DFT results

compound; space group; case; theory; remark; net moment [μB per atom]
intermetallic MnPd₅; P6̄2m, #189; +4.5% shear strain between [1-100] and [11-20]; HSE06; not the ground state; 0.99
CoNi2; Fmmm; -; WC; -; 0.96
Sr2Fe2OS2Cl2; I4/mmm; +2% uniaxial strain along [001], other dimensions held; r2SCAN+SOC; -; 0.89
intermetallic MgPd₃Co₂; P3̄m1, #164; -; HSE06; -; 0.74
Ni2Co3Pd; P-6m2; -1.5% biaxial strain in the (11-20) plane; vdW-DF-C09; -; 1.13
intermetallic Mn₂Au₃Cu; P4/mmm, #123; -; LDA; -; 0.00
Pb₂Fe₂OS₂F₂; I4/mmm, #139; -3% biaxial strain in the (001) plane; BEEF-vdW; -; 0.86
V3S3SeTe2; Cm; -; rVV10; -; 0.28
intermetallic Zr₂VFe₃; R3̄m, #166; -; MS-PBEl; doubtful; 0.52
calcium manganese iodide Ca₂MnI₆; P3̄1m, #162; -; r2SCAN; -; 0.56
Cu₂SnSiO₆; Pmm2, #25; -; SCAN; not the ground state; 0.20
intermetallic Li₃CeBi₂; P3̄m1, #164; +1.5% biaxial strain in the (10-10) plane; r2SCAN+SOC; -; 0.17